Calculations on a Cl atom (in Cl3Si; bonded to Si, and to Zn of the surface) of reacted SiCl4 (split into Cl3Si (on O and Zn) and Cl (on Ga)) on bare amorphous InGaZnO4 (coverage 0.86 per nm²) with r2SCAN ΔSCF on r2SCAN+rVV10 geometries (remark: not checked against measurements; one small patch, and a learned potential made the glass; other products may be lower) yield a Cl 2p3/2 BE shift (reference: Cl attached to Si in SiCl4 vapor) of -0.36 eV, an initial-state contribution to the Cl 2p3/2 core-level shift relative to Cl bonded to Si in gas-phase SiCl4 of 1.07 eV and a final-state term of ΔBE(Cl 2p3/2) vs. gas-phase SiCl4 (reference Cl bonded to Si) of -1.43 eV. With RPBE ΔSCF on r2SCAN+rVV10 geometries, we obtain for a Cl atom (in BCl2; bonded to B, and to Si of the surface) of reacted BCl3 (split into BCl2 (on Co and Si) and Cl (on Co and Si)) on pristine CoSi2(111) terminated by a complete Si–Co–Si triple layer (coverage 0.91 per nm²) (remark: not checked against measurements; other products may be lower) a ΔBE(Cl 2p3/2) vs. Cl bonded to B in BCl3(g) (adsorbate-free surface work function Φ added) of -2.48 eV. Calculations on a Cl atom (bonded to Zr, and to Si of the surface) of intact adsorbed ZrCl4 on bare (010) surface of NiSi (space group Pnma, b < a and b < c) (coverage 0.89 per nm²) with RPBE ΔSCF on r2SCAN+rVV10 geometries (remark: not checked against measurements; the thin slab distorts; the surface is metastable, as it has a lower form; a bond of the surface opens) yield a ΔBE(Cl 2p3/2) vs. Cl bonded to Zr in ZrCl4(g) (adsorbate-free surface work function Φ added) of -2.12 eV. With r2SCAN ΔSCF on r2SCAN+rVV10 geometries, we obtain for a Cl atom (in CHCl3MoO2; bonded to Mo; Cl-Mo 2.26 Å) of the adsorbed product of the step O-MoCl4* + HCOOH → O-MoCl3(O2CH)* + HCl (earlier: MoCl5 binds at O-H and loses Cl as HCl) on SiO2(101) (α-cristobalite, single SiOH: 4.9 nm⁻²) (coverage 0.61 per nm²) (remark: not checked against measurements; the product may have lower forms) a Cl 2p3/2 BE shift (reference: Cl attached to H in HCl vapor) of -2.10 eV, an initial-state contribution to the Cl 2p3/2 core-level shift relative to Cl bonded to H in gas-phase HCl of 0.52 eV and a final-state term of ΔBE(Cl 2p3/2) vs. gas-phase HCl (reference Cl bonded to H) of -2.62 eV. Calculations on a Cl atom (in Cl4Mo; bonded to Mo, and to 2 Rh of the surface; one of 2 alike) of the adsorbed product of the step MoCl5 → MoCl4* + Cl* on bare Rh(111) (coverage 1.01 per nm²) with PBEsol ΔSCF on r2SCAN+rVV10 geometries (remark: not checked against measurements; the product may have lower forms) yield a ΔBE(Cl 2p3/2) vs. Cl bonded to H in HCl(g) (adsorbate-free surface work function Φ added) of -3.41 eV. With RPBE ΔSCF on r2SCAN+rVV10 geometries, we obtain for a Cl atom (in Cl4W; bonded to W, and to Ru of the surface) of reacted WCl6 (split into Cl4W (on Al and Ru) and 2 × Cl (on Al and Ru)) on RuAl(110) (clean surface) (coverage 1.00 per nm²) (remark: not checked against measurements; other products may be lower) a ΔBE(Cl 2p3/2) vs. Cl bonded to W in WCl6(g) (adsorbate-free surface work function Φ added) of -2.20 eV. With RPBE ΔSCF on r2SCAN+rVV10 geometries, we obtain for a Cl atom (bonded to 3 Ru of the surface; one of 2 alike) of reacted Si2Cl6 (split into Cl4Si2 (on O and Ru) and 2 × Cl (on Ru)) on (0001) face of ruthenium with 25% of its hcp hollows filled by oxygen in a 2×2 superstructure (coverage 0.99 per nm²) (remark: not checked against measurements; other products may be lower) a ΔBE(Cl 2p3/2) vs. Cl bonded to Si in Si2Cl6(g) (adsorbate-free surface work function Φ added) of -2.70 eV. With HSE06 ΔSCF on r2SCAN+rVV10 geometries, we obtain for a Cl atom (bonded to Mo; one of 3 alike) of intact adsorbed MoOCl4 on hydroxylated α-Al2O3(0001), with 15.3 bridging OH per nm² (coverage 0.73 per nm²) (remark: not checked against measurements; a bond of the surface opens; less sure, as electrons probably drifted into a level that the hole pulls down; a charge-transfer final state, so the main line may lie higher) a Cl 2p3/2 BE shift (reference: Cl attached to Mo in MoOCl4 vapor) of -2.92 eV. Calculations on a Cl atom (in Cl2P; bonded to P, and to Ir of the surface) of reacted PCl3 (split into Cl2P (on Ir and O) and Cl (on Ir)) on Ir(111), with a quarter layer of O in fcc hollows (2×2) (coverage 0.98 per nm²) with PBEsol ΔSCF on r2SCAN+rVV10 geometries (remark: not checked against measurements; other products may be lower) yield a ΔBE(Cl 2p3/2) vs. Cl bonded to P in PCl3(g) (adsorbate-free surface work function Φ added) of -1.72 eV. With RPBE ΔSCF on r2SCAN+rVV10 geometries, we obtain for a Cl atom (bonded to 3 Mo of the surface; one of 2 alike) of reacted TaCl5 (split into Cl3Ta (on Mo) and 2 × Cl (on Mo)) on clean Mo(110) (coverage 0.89 per nm²) (remark: not checked against measurements; other products may be lower) a shift in chlorine 2p3/2 binding energy, referred to the vacuum level by adding the adsorbate-free surface's work function, from the average for nonequivalent Ta-bonded Cl atoms in TaCl5 vapor of -1.95 eV. With PBEsol ΔSCF on r2SCAN+rVV10 geometries, we obtain for a Cl atom (in ClMoO2; bonded to Mo; accepting an H bond from O) of the adsorbed product of the step O-H* + MoO2Cl2 → O-MoO2Cl* + HCl on OH-terminated amorphous HfO2 (6.7 OH nm⁻²) (coverage 0.84 per nm²) (remark: not checked against measurements; one small patch, and a learned potential made the glass; the product may have lower forms) a Cl 2p3/2 BE shift (reference: Cl attached to Mo in MoO2Cl2 vapor) of -3.32 eV. Calculations on a Cl atom (bonded to Ti of the surface) of the adsorbed product of the step MoO2Cl* → MoO2* + Cl* (earlier: MoO2Cl2 dissociates at its bond to Cl) on bare anatase-phase TiO2 (101) substrate (coverage 0.86 per nm²) with HSE06 ΔSCF on r2SCAN+rVV10 geometries (remark: not checked against measurements; the product may have lower forms) yield a Cl 2p3/2 BE shift (reference: Cl attached to Mo in MoO2Cl2 vapor) of -3.45 eV.